Formula	Space group	System	Theory	Calculated energy gap [eV]
sodium azide	I4/mcm	-	HSE06 hybrid DFT	4.99
Zr₂WTiSi₄	Pm	-	PBEsol+DMFT	0.00
Ti₄MoWC₄	Pm	-1.5% biaxial strain in the (001) plane	optB86b-vdW	0.00
K₄TlF₅	I4	on the lattice of Rb4TlF5	HISS	6.17
TiGa	P4/mmm	on the lattice of TiAl	HSE06 hybrid DFT	0.00
Ni2Te	Cmcm	+1.5% biaxial strain in the (010) plane, other dimensions held	HSE12	0.00
La2IrNi	R3m	-	PBEsol+DMFT	0.00
Ga₂Sc₃N₅	R3m	-	SCAN0	4.30